Computed values

surface-bound SiH on silicon-terminated TaSi₂(10-12) by RPBE//rev-vdW-DF2 (remark: the same calculation in rev-vdW-DF2 missed its lab check) → E_form using SiH₄ gas and H₂ gas as references -0.39 eV